* OH-terminated amorphous SiO₂ (4.1 OH nm⁻²), C atom (in a molecule with no bond to the surface; bonded to 3 H and C) of intact adsorbed EtOH, 0.69 nm⁻² coverage: PBEsol ΔSCF on r²SCAN+rVV10 geometries (remark: its lab check passed, but had no case like this; one small patch, and a learned potential made the glass; the surface is metastable, as it has a lower form) C 1s BE (vs. E_vac of the adsorbate-free surface, one-point calibration to experiment) 290.23 eV
* W_Zr in free-standing monolayer 1T-ZrSe₂: r²SCAN+rVV10 (remark: such values missed their lab check) charge-state transition level (0/−1) referenced to the VBM 0.51 eV, charge-state transition level (0/−1) under the CBM 0.33 eV, ε(0/-1) − E_vac -5.48 eV